Calculated properties

| Compound | Symmetry | Method | Directionally averaged hole effective mass (harmonic mean) [m_0] |
|---|---|---|---|
| Pb5MgSe3Te3 | P3m1 | PBEsol | 0.130 |